Computed values

Crystal & Space group & Case & Theory & Remark & Activation energy of diffusion at a fixed vacancy concentration [eV] \\
\hline
TaB2 & P6/mmm & Mn migration by the vacancy mechanism, on Ta's site, paired with a vacancy of Ta & optB86b-vdW on r2SCAN geometries & the same calculation in r2SCAN missed its lab check; an upper bound & 4.95 \\